DFT results

Crystal	Case	Theory	Remark	E_ads − E_ads(clean surface), positive if weaker [eV]
CH₃O/Rh(211) precovered with hfac at a density of 1.7 nm⁻²	1.78 nm² cell, hfac: hexafluoroacetylacetonate	RPBE//rev-vdW-DF2	the same calculation in rev-vdW-DF2 missed its lab check on clean surfaces; the layer has a lower arrangement that the search missed; the search may have missed a lower arrangement of the layer; the clean surface's cell may differ in width	-0.04
CH2OH adsorbed on Ru(10-15) precovered with 1.8 acac per nm²	1.69 nm² cell, acac: acetylacetonate	optB88-vdW//rev-vdW-DF2	the same calculation in rev-vdW-DF2 missed its lab check on clean surfaces; the clean surface's cell may differ in width	-0.25
SiH3 adsorbed on Si-terminated CoSi2(111) precovered with 3.4 (EtCp) per nm²	1.49 nm² cell	rev-vdW-DF2	this method missed its lab check on clean surfaces; the surface itself rearranges; the layer has a lower arrangement that the search missed; the clean surface's cell may differ in width	0.24
AlH(CH₃)₂ on Al-terminated RuAl(100) with 11.2 preadsorbed CO per nm²	simulation cell of 1.07 nm² in the surface plane	rev-vdW-DF2	this method missed its lab check on clean surfaces; an adsorbed state may be short-lived; it binds differently on the clean surface	1.70
SiH3SiH2 adsorbed on Co/Si-terminated CoSi(100) precovered with 1.3 iPr-amd per nm²	1.56 nm² cell, iPr-amd: N,N'-diisopropylacetamidinate	rev-vdW-DF2	this method missed its lab check on clean surfaces; the clean surface's cell may differ in width	-0.11
SiH3CH3 adsorbed on Si-terminated IrSi(011) (axes b < a < c) precovered with 8.9 CH3 per nm²	simulation cell of 1.57 nm² in the surface plane	RPBE//rev-vdW-DF2	the same calculation in rev-vdW-DF2 missed its lab check on clean surfaces; the layer rearranges into a lower form than its reference; it may split as it lands	0.01
(CH₃)₃CNH₂/Ir(111) precovered with hfac at a density of 1.9 nm⁻²	1.61 nm² cell, hfac: hexafluoroacetylacetonate	RPBE//rev-vdW-DF2	the same calculation in rev-vdW-DF2 missed its lab check on clean surfaces; the clean surface's cell may differ in width	0.59
TiCl₄ adsorbed on the Al-terminated Al₃Ti(110) surface precovered with 17.1 Al atoms/nm²	simulation cell of 1.4 nm² in the surface plane	r2SCAN+rVV10//rev-vdW-DF2	the same calculation in rev-vdW-DF2 missed its lab check on clean surfaces; includes a transfer of charge that depends on the cell, and is probably overstated; it binds differently on the clean surface	1.97
Ti(CH3)Cl3 adsorbed on Si-terminated C54-TiSi2(111) precovered with 3.7 N(CH3)2 per nm²	1.36 nm² cell	rev-vdW-DF2	this method missed its lab check on clean surfaces; an adsorbed state may be short-lived; it binds differently on the clean surface	0.56
SiH₃Cl adsorbed on the Si-terminated TaSi₂(101̄2) surface pre-covered by 7.9 Br nm⁻²	simulation cell of 1.53 nm² in the surface plane	rev-vdW-DF2	this method missed its lab check on clean surfaces; the surface itself rearranges; an adsorbed state may be short-lived; it may split as it lands; the layer has a lower arrangement that the search missed; may include a further rebuilding of the surface; it binds differently on the clean surface	0.70
Al(CH₃)₃ on Al-terminated Al₃Ta(110) with 3.6 preadsorbed N(CH₃)₂ per nm²	simulation cell of 1.4 nm² in the surface plane	r2SCAN+rVV10//rev-vdW-DF2	the same calculation in rev-vdW-DF2 missed its lab check on clean surfaces; it may split as it lands; an adsorbed state may be short-lived; it binds differently on the clean surface	0.82
adsorbed SiH₂Cl on Me-amd-precovered (1.9 nm⁻²) Ni/Si-terminated NiSi(111)	1.54 nm² cell, Me-amd: N,N'-dimethylacetamidinate	r2SCAN+rVV10//rev-vdW-DF2	the same calculation in rev-vdW-DF2 missed its lab check on clean surfaces; the layer rearranges into a higher form than its reference, and a lower one may exist; the search may have missed a lower arrangement of the layer; the clean surface's cell may differ in width	0.15
Co(CO)₄/CoAl(110) adsorption system (Al/Co-terminated, 14.3 Al/nm² preadsorbed)	simulation cell of 0.91 nm² in the surface plane	optB88-vdW//rev-vdW-DF2	the same calculation in rev-vdW-DF2 missed its lab check on clean surfaces; an adsorbed state may be short-lived; it may split as it lands; the clean surface was searched harder than the layer	1.21
HCHO* on (CH₃)₃CN-precovered Mo(110), 2.9 (CH₃)₃CN nm⁻²	simulation cell of 1.75 nm² in the surface plane	RPBE//rev-vdW-DF2	the same calculation in rev-vdW-DF2 missed its lab check on clean surfaces; the clean surface's cell may differ in width	0.49
atomic N adsorbed on Si-terminated NbSi2(10-12) precovered with 3.9 Cl per nm²	1.53 nm² cell	rev-vdW-DF2	this method missed its lab check on clean surfaces; the surface itself rearranges	-0.10
AlI3 adsorbed on Al-terminated θ-CuAl2(001) precovered with 8.2 Cl per nm²	1.46 nm² cell	RPBE//rev-vdW-DF2	the same calculation in rev-vdW-DF2 missed its lab check on clean surfaces; the surface itself rearranges; the layer rearranges into a higher form than its reference, and a lower one may exist; an adsorbed state may be short-lived; it binds differently on the clean surface	1.65
Al(CH3)2 adsorbed on Al/Ni-terminated NiAl(110) precovered with 3.0 (EtCp) per nm²	1.64 nm² cell	rev-vdW-DF2	this method missed its lab check on clean surfaces; the clean surface's cell may differ in width	0.74
SiH3N(CH3)2 adsorbed on Ru/Si-terminated CsCl-type RuSi(110) precovered with 4.1 N(CH3)2 per nm²	simulation cell of 0.97 nm² in the surface plane	optB88-vdW//rev-vdW-DF2	the same calculation in rev-vdW-DF2 missed its lab check on clean surfaces; the surface itself rearranges; the layer rearranges into a higher form than its reference, and a lower one may exist; a pose with a barely broken bond is lower; an adsorbed state may be short-lived; it may split as it lands	1.04
AlH(CH₃)₂ on Al/Ir-terminated IrAl(110) with 2.9 preadsorbed PF₃ per nm²	simulation cell of 1.02 nm² in the surface plane	r2SCAN+rVV10//rev-vdW-DF2	the same calculation in rev-vdW-DF2 missed its lab check on clean surfaces; a bond is so stretched that an adsorbate may be little more than its pieces; it may split as it lands	0.14
SiH2CH3 adsorbed on Si-terminated tetragonal MoSi2(112) precovered with 3.6 (Cp) per nm²	1.65 nm² cell	optB88-vdW//rev-vdW-DF2	the same calculation in rev-vdW-DF2 missed its lab check on clean surfaces; the layer rearranges into a higher form than its reference, and a lower one may exist; the search may have missed a lower arrangement of the layer; the clean surface's cell may differ in width	0.86
WF₆ adsorbed on the Si-terminated (112) surface of tetragonal WSi₂ precovered with Si at 14.5 nm⁻²	simulation cell of 1.24 nm² in the surface plane	rev-vdW-DF2	this method missed its lab check on clean surfaces; an adsorbed state may be short-lived; the search may have missed a lower arrangement of the layer; it binds differently on the clean surface	0.54
SiHI₂ on Si-terminated Mo₃Si(110) with 3.7 preadsorbed N(CH₃)₂ per nm²	simulation cell of 1.35 nm² in the surface plane	optB88-vdW//rev-vdW-DF2	the same calculation in rev-vdW-DF2 missed its lab check on clean surfaces; the layer rearranges into a higher form than its reference, and a lower one may exist; an adsorbed state may be short-lived; the search may have missed a lower arrangement of the layer	0.69